Ba3O(110) slab [Cmme], 6.0 Å thick film | r²SCAN | work function: 2.16 eV
CuMg2Y2(110) slab [Ibam], 11.5 Å thick film | LDA | work function: 3.49 eV
Au5MgSr(100) slab [I-4m2], 7.1 Å thick film | rev-vdW-DF2 | work function: 4.70 eV
AgPdS4(010) slab [P2/c], 7.7 Å thick film | GGA-PBEsol | work function: 5.16 eV
Sc2RuZn4 [P4/nmm], (100) surface, 10.0 Å film | r²SCAN | work function: 4.07 eV
Mo3Nb2Ta(100) slab [Cmm2], 9.6 Å thick film | HSE | work function: 3.57 eV
Ba2Ir3O8(110) slab [C2/m], 16.7 Å thick film | LDA | work function: 3.47 eV
ZrRh2, (100) film, about 11 Å thick, with Pt for the outermost Rh | r²SCAN | work function: 4.08 eV
Al2NiPt(110) slab [Fm-3m], 10.5 Å thick film | vdW-DF-cx | work function: 4.89 eV
InPd4Y5(110) slab [P4/mmm], 9.9 Å thick film | r²SCAN | work function: 3.24 eV
Co2Sb3(10-11) slab [R-3c], 10.5 Å thick film | r2SCAN+rVV10 | work function: 4.69 eV
Ni4Sn2YZn(11-20) slab [R-3m], 4.2 Å thick film | LDA | work function: 4.29 eV
FePdSb4(010) slab [P21/c], 12.7 Å thick film | HISS (remark: doubtful: the cells may differ in a second way, such as a distortion that only some of them made, so their differences needn't come from the stated change) | work function: 4.42 eV
Ag2FeLa5(010) slab [Pbam], 12.2 Å thick film | AM05 | work function: 2.30 eV
Ti4TaRu3Al2 [P4mm], (110) surface, 8.5 Å film | BEEF-vdW | work function: 4.54 eV
Hf4Rh5Sc(110) slab [P4/mmm], 6.9 Å thick film | GGA-PBEsol | work function: 4.11 eV